{"compound": "In₃P₂As", "space_group": "#44", "system": "+1.5% uniaxial strain along [100]", "method": "GFN1-xTB (tight binding)", "E(ε) − E(0) [meV per atom]": 1.133, "applied uniaxial stress (σ > 0 for tension) [GPa]": 0.903}
{"compound": "alpha-cesium lead trichloride", "system": "-0.8% biaxial strain in the (111) plane", "method": "PET-OMat-S (machine-learned potential)", "E(ε) − E(0) [meV per atom]": 0.373, "mean in-plane stress σ_∥ (positive = tensile) [GPa]": -0.193}
{"compound": "Y2ScInN4", "space_group": "P2/m", "system": "-1.5% biaxial strain in the (010) plane", "method": "MACE-MPA-0+D3(BJ) (machine-learned potential)", "E(ε) − E(0) [meV per atom]": 7.146, "mean in-plane stress σ_∥ (positive = tensile) [GPa]": -5.907}
{"compound": "zinc blende aluminum nitride", "system": "-2% biaxial strain in the (111) plane", "method": "vdW-DF-C09", "E(ε) − E(0) [meV per atom]": 13.15, "mean in-plane stress σ_∥ (positive = tensile) [GPa]": -10.23}
{"compound": "CuBiOTe", "space_group": "#129", "system": "+1% biaxial strain in the (001) plane", "method": "MS2", "E(ε) − E(0) [meV per atom]": 1.562, "mean in-plane stress σ_∥ (positive = tensile) [GPa]": 1.270}
{"compound": "ordered Ga₀.₅Al₀.₅Sb₀.₂₅As₀.₇₅", "space_group": "#42", "system": "+5.4% shear strain between [001] and [010]", "method": "GFN1-xTB (tight binding)", "E(ε) − E(0) [meV per atom]": 6.926, "shearing stress (τ) [GPa]": 1.800}
{"compound": "Li₂ZnOSe", "space_group": "#123", "system": "+1.2% uniaxial strain along [100]", "method": "MACE-MPA-0 (machine-learned potential)", "E(ε) − E(0) [meV per atom]": 0.512, "applied uniaxial stress (σ > 0 for tension) [GPa]": 1.025}
{"compound": "ordered Sn₀.₅Si₀.₅O₂", "space_group": "#4", "system": "+1.5% uniaxial strain along [001]", "method": "MACE-MPA-0 (machine-learned potential)", "E(ε) − E(0) [meV per atom]": 0.472, "applied uniaxial stress (σ > 0 for tension) [GPa]": 0.565}
{"compound": "Mg₆ZnO₇", "space_group": "#166", "system": "+2.4% biaxial strain in the (0001) plane, other dimensions held", "method": "PET-MAD-S 1.6+D3(BJ) (machine-learned potential)", "E(ε) − E(0) [meV per atom]": 13.68, "mean in-plane stress σ_∥ (positive = tensile) [GPa]": 9.392}
{"compound": "PtNiAgCu5", "space_group": "Pmm2", "system": "+1.5% uniaxial strain along [001]", "method": "EAM (force field)", "E(ε) − E(0) [meV per atom]": 0.519, "applied uniaxial stress (σ > 0 for tension) [GPa]": 0.895}
{"compound": "zinc(II) oxide (ZnO)", "space_group": "#216", "system": "+1.6% uniaxial strain along [111], other dimensions held", "method": "GGA-PBE", "E(ε) − E(0) [meV per atom]": 1.417, "applied uniaxial stress (σ > 0 for tension) [GPa]": 3.460}
{"compound": "V₆SiAs", "space_group": "#200", "system": "-1.5% uniaxial strain along [001]", "method": "PET-OMAD-S (machine-learned potential)", "E(ε) − E(0) [meV per atom]": 2.409, "applied uniaxial stress (σ > 0 for tension) [GPa]": -4.148}
{"compound": "zinc-blende HgSe", "space_group": "F-43m", "system": "+2.4% biaxial strain in the (111) plane, other dimensions held", "method": "GGA-PBEsol", "E(ε) − E(0) [meV per atom]": 11.22, "mean in-plane stress σ_∥ (positive = tensile) [GPa]": 2.535}
{"compound": "WGeSi", "space_group": "#6", "system": "-1% biaxial strain in the (001) plane", "method": "PET-OMAD-S (machine-learned potential)", "E(ε) − E(0) [meV per atom]": 4.368, "mean in-plane stress σ_∥ (positive = tensile) [GPa]": -4.992}
{"compound": "indium monotelluride (InTe)", "space_group": "#194", "system": "-3.6% biaxial strain in the (0001) plane", "method": "PBE+D3(BJ)", "E(ε) − E(0) [meV per atom]": 19.77, "mean in-plane stress σ_∥ (positive = tensile) [GPa]": -2.557}
{"compound": "GaAlO₃", "space_group": "#31", "system": "-0.5% biaxial strain in the (001) plane", "method": "GGA-PBEsol", "E(ε) − E(0) [meV per atom]": 0.574, "mean in-plane stress σ_∥ (positive = tensile) [GPa]": -0.677}
{"compound": "rhodium dioxide (RhO₂)", "system": "free-standing 2D crystal, +2% biaxial strain in its plane", "method": "PET-OMat-S (machine-learned potential)", "E(ε) − E(0) [meV per atom]": 10.58, "mean in-plane 2D stress (positive = tensile) [N/m]": 3.002}
{"compound": "WCoPtNi", "space_group": "#47", "system": "+1.6% biaxial strain in the (001) plane, other dimensions held", "method": "MACE-MPA-0 (machine-learned potential)", "E(ε) − E(0) [meV per atom]": 11.23, "mean in-plane stress σ_∥ (positive = tensile) [GPa]": 8.121}
{"compound": "Sr₂TiSnO₆", "space_group": "#87", "system": "+3% uniaxial strain along [001]", "method": "rigid-ion Morse (force field)", "remark": "doubtful", "E(ε) − E(0) [meV per atom]": 6.204, "applied uniaxial stress (σ > 0 for tension) [GPa]": 4.971}
{"compound": "ordered Hg₀.₅Zn₀.₅Se₀.₅Te₀.₅", "space_group": "#160", "system": "-2% biaxial strain in the (10-10) plane", "method": "GGA-PBEsol", "E(ε) − E(0) [meV per atom]": 5.278, "mean in-plane stress σ_∥ (positive = tensile) [GPa]": -1.457}
{"compound": "Cd₄Hg₂SeS₅", "space_group": "#156", "system": "+3% biaxial strain in the (11-20) plane", "method": "r²SCAN", "E(ε) − E(0) [meV per atom]": 12.47, "mean in-plane stress σ_∥ (positive = tensile) [GPa]": 2.564}
{"compound": "AuCuSb", "space_group": "#25", "system": "-0.5% biaxial strain in the (001) plane", "method": "PET-OMAD-S (machine-learned potential)", "E(ε) − E(0) [meV per atom]": 0.142, "mean in-plane stress σ_∥ (positive = tensile) [GPa]": -0.268}
{"compound": "cubic Ag2O", "space_group": "Pn-3m", "system": "+1.6% uniaxial strain along [110], other dimensions held", "method": "GGA-PBE", "E(ε) − E(0) [meV per atom]": 0.843, "applied uniaxial stress (σ > 0 for tension) [GPa]": 1.122}
{"compound": "TaNbP2", "space_group": "Imm2", "system": "+0.5% uniaxial strain along [010]", "method": "GGA-PBE", "E(ε) − E(0) [meV per atom]": 0.312, "applied uniaxial stress (σ > 0 for tension) [GPa]": 1.273}